DFT results

Al(CH$_2$CHCH$_2$)(N(CH$_3$)$_2$)2* on Al/Co-terminated CoAl(110)
functional: r2SCAN+rVV10//rev-vdW-DF2
remark: the same calculation in rev-vdW-DF2 missed its lab check; the program warned about an electronic state; the slab's lower magnetic state isn't used
E$_{ad}$ (negative = bound): -3.63 eV
formation energy relative to Al(s), CH$_4$(g), NH$_3$(g) and H$_2$(g): 3.94 eV